DFT results

r2SCAN+rVV10 gives the reaction PH* → P* + H* (decomposition of an adsorbed fragment; the group's H moves to a surface Ge atom that is two bonds from its site) bridging the two atoms of one dimer (Ge and Ge) on clean Ge(001)-(2×1) apart from the reaction site (2.56 nm² cell) (remark: other bonds change too; the surface rearranged as it relaxed) a zero-point correction to the activation barrier of -0.09 eV and a zero-point correction to the reaction energy of -0.02 eV. optB88-vdW//rev-vdW-DF2 predicts that CHNH2(ads) → CHNH(ads) + H(ads) on RuAl(110) with mixed Al/Ru termination (remark: the same calculation in rev-vdW-DF2 missed its lab check) has an activation barrier from the adsorbed reactant of 1.01 eV. HSE06 predicts that titanium at the aluminum position (Ti_Al) in rhombohedral LaAlO3 (net spin 0 μB at charge +1 and 1 μB at charge 0) has a mass-weighted displacement ΔQ between the charge states (+1/0) of 1.90 amu^½ Å and a largest displacement of an atom between the charge states (+1/0) of 0.10 Å. RPBE on r2SCAN geometries predicts that the recoil ejection of HfCl from the surface of a-HfO2 with OH at 6.7 per nm², then chlorine-substituted (Cl for OH, 3.3 per nm²) (kick along the outward normal to the group HfCl as a whole with ligands that it shared with its neighbours, which has 5 Hf-O, 1 Hf-Cl and 1 Cl-Hf bonds to the surface and whose Hf lies 3.39 Å below the highest atom, 1.19 nm² cell at 0 K) (remark: not checked against measurements; a learned potential made the glass) has a frozen-atom removal energy (to take neutral HfCl far away with every atom frozen) of 18.29 eV.